Within r²SCAN+rVV10, CsRbPbS2 (space group C2/m) is found to have a m$_{h}$* (∥ b) of 0.81 m0, an effective hole mass along a direction tilted 2° from the c axis of 2.8 m0 and a m$_{h}$* (2° from a*) of 15 m0. Li$_{6}$NdB$_{3}$O$_{9}$ (space group #14) was studied in DFT (r2SCAN), where its m$_{h}$* (∥ b) equals 1.4 m0, its m$_{h}$* (9° from a*) equals 2.6 m0 and its effective hole mass along a direction tilted 9° from the c axis equals 5.4 m0. Within r²SCAN+rVV10, lithium silver iodide (Li$_{2}$AgI$_{3}$) (space group #9) is found to have a hole effective mass perpendicular to the ab plane of 0.70 m0, a hole effective mass along [100] of 3.1 m0 and a m$_{h}$* (∥ b) of 9.0 m0. Gd2SiI2 (space group P-3m1) was studied in r²SCAN+rVV10, where its m* of holes parallel to the (001) plane equals 0.88 m0 and its hole mass parallel to the c-axis equals 13 m0. rubidium europium antimonide (RbEuSb) (space group #129) was studied in r²SCAN+rVV10, where its m* of holes parallel to the (001) plane equals 30 m0. Within r²SCAN+rVV10, francium titanium selenide (Fr$_{4}$TiSe$_{4}$) (space group #121) is found to have a m* of holes parallel to the (001) plane of 3.0 m0 and a hole mass parallel to the c-axis of 1.7 m0. C$_{4}$H$_{10}$N$_{12}$O$_{2}$ (space group #9) was studied in r²SCAN+rVV10, where its effective mass of holes at 3° to the a-axis equals 6.4 m0 and its hole effective mass m$_{h}$* at 3° from the (001) normal equals 47 m0. Within DFT (r2SCAN), CdCu$_{2}$SiSe$_{3}$S (space group #8) is found to have a m$_{h}$* (5° from a*) of 0.59 m0, a m$_{h}$* (∥ b) of 0.95 m0 and an effective hole mass along a direction tilted 5° from the c axis of 1.4 m0. ordered Ba$_{0.5}$Sr$_{0.5}$Te$_{2}$ (space group #125) was studied in r²SCAN+rVV10, where its m* of holes parallel to the (001) plane equals 0.29 m0 and its hole mass parallel to the c-axis equals 1.8 m0. Within DFT (r2SCAN), SrSiO3 (space group P212121) is found to have a hole effective mass along [100] of 5.1 m0, a m$_{h}$* (∥ b) of 5.9 m0 and a hole mass parallel to the c-axis of 12 m0. Within r²SCAN+rVV10, barium manganese antimonide (BaMn$_{2}$Sb$_{2}$) (space group #139) is found to have a m* of holes parallel to the (001) plane of 2.0 m0 and a hole mass parallel to the c-axis of 0.37 m0. ordered Mg$_{0.5}$Zn$_{0.5}$Se (space group #160) was studied in r²SCAN+rVV10, where its m* of holes parallel to the (001) plane equals 0.66 m0 and its hole mass parallel to the c-axis equals 2.2 m0. barium lanthanum tantalum oxide (Ba$_{2}$LaTaO$_{6}$) (space group #148) was studied in DFT (r2SCAN), where its m* of holes parallel to the (001) plane equals 2.7 m0 and its hole mass parallel to the c-axis equals 3.9 m0. Pa$_{2}$OBr$_{8}$ (space group #71) was studied in r²SCAN+rVV10, where its hole mass parallel to the c-axis equals 2.8 m0, its m$_{h}$* (∥ b) equals 3.3 m0 and its hole effective mass along [100] equals 4.2 m0. C$_{10}$H$_{8}$N$_{14}$Zn (space group #2) was studied in r²SCAN+rVV10, where its effective mass of holes at 2° to the a-axis equals 9.0 m0. Within r²SCAN+rVV10, Dy$_{2}$Na$_{3}$SbTe$_{6}$ (space group #12) is found to have an effective mass of holes at 7° to the a-axis of 0.59 m0, a m$_{h}$* (∥ b) of 0.89 m0 and a hole effective mass m$_{h}$* at 7° from the (001) normal of 3.1 m0.